am-InGaZnO$_{4}$, In atom (with a share of the trapped electrons; neighbours O at 2.15, 2.18, 2.25 and 2.29 Å; nearest metal In at 2.82 Å; 4.57 Å from the defect) at interstitial H (charge -1; as a hydroxyl; nearest metals In at 2.5 Å, In at 2.5 Å, In at 2.6 Å, Zn at 2.9 Å and Ga at 3.1 Å) by DFT (r2SCAN) (remark: not checked against measurements; a learned potential made the glass; metals trap two of the electrons, and in HSE06 such forms are almost never as stable as charge +1; includes a lasting rearrangement of the glass; without the cell's charged background, about 0.2 eV higher per unit of positive charge; with the core hole its sign may differ) => initial-state indium 1s core-electron binding energy minus its mean value in the film without defects 0.31 eV, initial-state In 1s core-level binding energy shift relative to the same atom in the defect-free structure 0.39 eV